| crystal | space group | system | functional | remark | result | measured |
|---|---|---|---|---|---|---|
| Lu2Pt2O7 | Fd-3m | (111)-plane biaxial strain: -3.6% | HSE06+BSE | doubtful | binding energy of the lowest direct exciton 0.845 eV | - |
| Pb6MoW3O18 | R3 | - | HSE06+BSE | - | binding energy of the lowest direct exciton 0.811 eV; refractive index at 589 nm with excitons 2.454 | - |
| Kr | Fm-3m | under 6 GPa pressure | HSE06+BSE | - | binding energy of the lowest direct exciton 0.850 eV; energy of the lowest bright exciton 8.323 eV; refractive index at 589 nm with excitons 1.729 | Kr (solid, Fm-3m) at ambient pressure: exciton binding energy 1.5 eV (single crystal, n=1 Frenkel exciton), refractive index 1.346 (at 546.1 nm, solid at the triple point) |
| Li4HF3 | Pm-3m | ε_[111] = +0.75%, uniaxial | HSE06+BSE | - | binding energy of the lowest direct exciton 1.664 eV; energy of the lowest bright exciton 6.926 eV; refractive index at 589 nm with excitons 1.597 | - |
| C14H12Cl6Si2 | P-1 | at 1.5 GPa | HSE06+BSE | - | binding energy of the lowest direct exciton 1.579 eV; refractive index at 589 nm with excitons 1.915 | - |
| ScNbF8 | Amm2 | - | G0W0+BSE | - | binding energy of the lowest direct exciton 1.835 eV; energy of the lowest bright exciton 6.887 eV; onset of strong absorption (10 per μm) 7.068 eV; reflectance at 589 nm 5.873 %; refractive index at 589 nm 1.640 | - |
| TiP2O6F2 | P-3 | - | HSE06+BSE | - | binding energy of the lowest direct exciton 1.462 eV; energy of the lowest bright exciton 3.569 eV; refractive index at 589 nm with excitons 1.908 | - |
| BaTl2MoWO8 | R3m | - | HSE06+BSE | - | binding energy of the lowest direct exciton 1.423 eV; energy of the lowest bright exciton 3.912 eV; refractive index at 589 nm with excitons 2.142 | - |
| Rb3ClBr2 | P-3m1 | on the lattice of Cs3ClBr2 | G0W0+BSE | - | binding energy of the lowest direct exciton 1.159 eV; energy of the lowest bright exciton 6.035 eV; refractive index at 589 nm with excitons 1.547 | - |
| CsScMnBr6 | P312 | - | HSE06+BSE | - | binding energy of the lowest direct exciton 1.419 eV; energy of the lowest bright exciton 3.018 eV; refractive index at 589 nm with excitons 1.871 | - |
| ScB3N4 | Amm2 | - | HSE06+BSE | - | binding energy of the lowest direct exciton 0.490 eV; energy of the lowest bright exciton 3.356 eV; refractive index at 589 nm with excitons 2.468 | - |
| CBrN | I4mm | - | HSE06+BSE | - | binding energy of the lowest direct exciton 2.776 eV; energy of the lowest bright exciton 3.881 eV; refractive index at 589 nm with excitons 1.752 | - |
| Sr2ScAuO6 | Fm-3m | - | HSE06+BSE | - | binding energy of the lowest direct exciton 0.915 eV | - |
| MgCdC2O6 | R-3 | with the lattice vectors of MgFeC2O6 | HSE06+BSE | - | binding energy of the lowest direct exciton 2.640 eV; energy of the lowest bright exciton 5.611 eV; refractive index at 589 nm with excitons 1.803 | - |
| La2FeCoO6 | R-3 | -2.25% uniaxial strain along [0001] | HSE06+BSE | doubtful | binding energy of the lowest direct exciton 0.666 eV | - |
| InNF | C2/m | - | HSE06+BSE | - | binding energy of the lowest direct exciton 0.642 eV | - |
| SiO2 | P212121 | +1% biaxial strain in the (001) plane | HSE06+BSE | - | binding energy of the lowest direct exciton 1.317 eV; refractive index at 589 nm with excitons 1.542 | unstrained SiO2 (amorphous): refractive index 1.46 (glass); unstrained SiO2 (α-quartz, P3121): exciton binding energy 0.6 eV (single crystal, approximate, absorption edge minus first exciton peak) |
| CdAuF5 | P-1 | (001)-plane biaxial strain: -2.25% | G0W0+BSE | - | binding energy of the lowest direct exciton 4.383 eV; energy of the lowest bright exciton 5.570 eV; refractive index at 589 nm with excitons 1.537 | - |
| orthorhombic SiS2 | - | ε_[001] = +2%, uniaxial | HSE06+BSE | - | binding energy of the lowest direct exciton 1.202 eV; refractive index at 589 nm with excitons 2.185 | - |
| C5H11NO5 | Cc | under 6 GPa pressure | HSE06+BSE | - | binding energy of the lowest direct exciton 3.402 eV; energy of the lowest bright exciton 5.651 eV; refractive index at 589 nm with excitons 1.722 | - |
| 2H delafossite YCuO2 | - | - | HSE06+BSE | - | binding energy of the lowest direct exciton 1.067 eV; energy of the lowest bright exciton 3.467 eV; onset of strong absorption (10 per μm) 3.259 eV; reflectance at 589 nm 16.29 %; refractive index at 589 nm 2.354 | - |
| Mo2S2SeTe | - | sheet, +0.8% biaxial strain in its plane | G0W0+BSE | - | binding energy of the lowest direct exciton 0.479 eV; energy of the lowest bright exciton 1.721 eV | - |
| Rb3ReO4 | Imm2 | - | HSE06+BSE | - | binding energy of the lowest direct exciton 2.525 eV; energy of the lowest bright exciton 2.410 eV | - |
| Ca3AlO4F | I4/mcm | - | HSE06+BSE | - | binding energy of the lowest direct exciton 0.942 eV; refractive index at 589 nm with excitons 1.885 | - |